DFT results

At the r2SCAN level, cubic LiTiRhSn in F4̄3m, cubic shows an enthalpy of formation of -0.72 eV/atom.
According to HSE06, cubic NaBaCoH₆ in F4̄3m, cubic (+3.38% [110]/[001] shear strain) has a computed smallest direct gap of 4.427 eV, a ΔE vs. the undeformed cell of 0.564 meV per atom and a shear stress component of 0.440 GPa.
At the HISS level, MnPt2Co3 in C2/m (+1.5% uniaxial strain along [010]) shows a net magnetic moment μ of 1.84 Bohr magnetons per atom.
According to DD-r2SCANH, C10H10Br2CdN6O2 in P-1 has a computed bandgap energy of 4.82 eV.
According to SevenNet-l3i5 (machine-learned potential), tetragonal Na₂TlSbO₄ in I4̄2m, tetragonal (remark: doubtful: the cell is unstable against strain in DFT) has a bulk modulus K of 33 GPa.
According to HSE06, monoclinic FeCo₃Au₃ in Cm, monoclinic has a density of states within about 0.2 eV of the Fermi energy of 0.300 states/eV per atom, an electron spin polarization in an energy window around EF of -31.49 % and a maximum site-projected spin moment of 3.327 Bohr magnetons.
At the HLE17 level, 2H-tungsten telluride ([112̄0] axis strained uniaxially by -0.75%) shows a reflectance at 589 nm of 44.27 %, a refractive index at 589 nm of 4.313, an optical extinction coefficient at a wavelength of 589 nm of 1.653, a refractive index at 193 nm of 1.475 and an optical extinction coefficient at a wavelength of 193 nm of 1.737.
At the HSE06 level, trigonal IrCoCu₂Al₆ in P3̄m1, trigonal (ordered P3̄m1 structure with 0% unlike-atom pairs) (remark: doubtful: it includes the strain energy of another functional's geometry) shows an enthalpy of formation of -0.50 eV/atom.